According to DFT (r2SCAN), La on an interstitial site at the Frank sessile partial dislocation of interstitial type in Si (space group No. 227) (Burgers vector 1/3⟨111⟩, line along ⟨110⟩, fault plane (111), core structure: 5/7 ring, with every atom fourfold, one defect per 15.4 Å of line) has a shortest interatomic distance from La in the bulk crystal (charge state +1) of 2.91 Å and a net charge on the lanthanum atom from Löwdin population analysis, for the bulk defect with total charge +1 of 0.60 e.